DFT results

Compound  Space group  Method  Result  measured
Na2CrO4  I-4  r2SCAN meta-GGA  crystal density 2.53 g/cm3; E_compound − E_competing phases 87 meV/atom; cohesion energy 4.41 eV/atom  Na2CrO4 (Cmcm): cohesive energy = 2950.1 kJ/mol (enthalpy of atomisation at 298 K); Na2CrO4 (orthorhombic, Cmcm): density = 2.72 g/cm³ (298 K)
Cr₄O₁₁  P1  r2SCAN meta-GGA  highest magnetic moment on any atom 1.57 μ_B; saturation magnetization 0.00 T; E(lowest non-FM order) − E(FM) -14 meV per magnetic atom  -
RbCuO2  Cmcm  r2SCAN meta-GGA  crystal density 3.87 g/cm3; E_compound − E_competing phases -95 meV/atom; cohesion energy 3.72 eV/atom  -
NiSi₃W₄  I4/mcm  r2SCAN meta-GGA  total magnetic moment per atom 0.00 Bohr magnetons per atom  -